DFT results

Within r²SCAN+rVV10, single Rh atom on unsupported 1H-phase MoS$_{2}$ monolayer with a Mo vacancy and three of the S atoms bonded to it also missing, cut from the upper face (remark: not checked against measurements; the top is a crossing of two electronic states; assumes that the spin changes freely; leaving the opening costs more) is found to have a penetration barrier from above, relative to the landing site of 0.15 eV and a penetration barrier from below, relative to the landing site of 0.10 eV. Within B2GP-PLYP-D3(BJ)//ωB97X-D3(BJ), the gas-phase dissociative electron attachment e⁻ + Ti(allyl)Cl3 → Ti(allyl)Cl2 + Cl⁻ (remark: not checked against measurements) is found to have a 0 K thermochemical limit for the reaction of 0.20 eV.